First-principles data

Ge₃U(1 1 1) surface (space group Pm-3m, cubic), 4.8 Å film by mBEEF (remark: doubtful: it includes the strain energy of another functional's geometry) → surface energy σ 1.43 J/m²
BaCuSn(1 1 0) surface (space group C2/m, monoclinic), 16.6 Å film by HSE06 (remark: doubtful: it includes the strain energy of another functional's geometry) → surface energy σ 0.72 J/m²
In₂Pt(3 1 1) surface (space group Fm-3m, cubic), 3.8 Å film by LDA (remark: doubtful: it includes the strain energy of another functional's geometry) → surface energy σ 1.33 J/m²
CuIr₂Sc₃(1 0 0) surface (space group Cmmm, orthorhombic), 4.6 Å film by r2SCAN → surface energy σ 1.55 J/m²
Sc2Ge (space group P4/nmm), (101) surface, 10.6 Å film by MACE-MPA-0 (machine-learned potential) → surface energy σ 1.36 J/m²
YAgS2 (space group P3m1), (11-20) surface, 10.0 Å film by PET-OMat-S (machine-learned potential) → surface energy σ 0.53 J/m²
CaTaIr (space group P4/nmm), (100) surface, 6.7 Å film by r2SCAN → surface energy σ 1.69 J/m²
GaNi₂V(1 1 0) surface (space group Fm-3m, cubic), 4.0 Å film by LDA (remark: doubtful: it includes the strain energy of another functional's geometry) → surface energy σ 2.33 J/m²
Pt3Al (space group Pm-3m), (311) surface, 3.5 Å film by MACE-MPA-0 (machine-learned potential) (remark: doubtful: the cells may differ in a second way, such as a distortion that only some of them made, so their differences needn't come from the stated change) → surface energy σ 1.85 J/m²
Mo2C (space group R-3m), (11-20) surface, 10.4 Å film by r2SCAN → surface energy σ 3.36 J/m²
Cu₄Mg₅Zn(1 1 0) surface (space group P4/mmm, tetragonal), 8.8 Å film by MACE-MPA-0 (machine-learned potential) → surface energy σ 0.84 J/m²
half-Heusler CuMgSb(1 1 0) surface (space group F-43m, cubic), 6.5 Å film by PET-OMat-S (machine-learned potential) → surface energy σ 0.76 J/m²
CdCl₆CsTl(11-20) surface (space group P312, trigonal), 10.2 Å film by HISS (remark: doubtful: it includes the strain energy of another functional's geometry) → surface energy σ 0.13 J/m²
TiNb2Si6 (space group C222), (001) surface, 6.6 Å film by PET-OMat-S (machine-learned potential) → surface energy σ 1.87 J/m²
As₂Rh₂Sr(0 0 1) surface (space group P2₁/c, monoclinic), 16.7 Å film by r2SCAN+SOC (remark: doubtful: it includes the strain energy of another functional's geometry) → surface energy σ 0.94 J/m²
HfCrN (space group P4/nmm), (100) surface, 9.3 Å film by MS1 (remark: doubtful: it includes the strain energy of another functional's geometry) → surface energy σ 2.69 J/m²
Mg2PtAg3O6 (space group C2/m), (100) surface, 7.6 Å film by MACE-MPA-0 (machine-learned potential) → surface energy σ 0.77 J/m²
Au₄Cu₃(1 0 0) surface (space group I4/mmm, tetragonal), 4.4 Å film by EAM (force field) → surface energy σ 1.63 J/m²
MoSiZr(0 0 1) surface (space group Pnma, orthorhombic), 16.3 Å film by MS-B86bl (remark: doubtful: it includes the strain energy of another functional's geometry) → surface energy σ 2.46 J/m²
HoRu₂Si₂(1 0 0) surface (space group I4/mmm, tetragonal), 4.1 Å film by PBEsol+SOC → surface energy σ 2.32 J/m²
Ba₃Bi₄In₂(0 1 0) surface (space group C2/m, monoclinic), 4.9 Å film by r2SCAN → surface energy σ 0.50 J/m²
HfSeTi₂(1 1 0) surface (space group Cmcm, orthorhombic), 9.9 Å film by r2SCAN+SOC (remark: doubtful: it includes the strain energy of another functional's geometry) → surface energy σ 2.02 J/m²
MnCoPtAl (space group F-43m), (110) surface, 6.3 Å film by GAM (remark: doubtful: it includes the strain energy of another functional's geometry) → surface energy σ 2.01 J/m²
GaKPo₂(1 0 1) surface (space group I4/mcm, tetragonal), 5.5 Å film by r2SCAN → surface energy σ 0.15 J/m²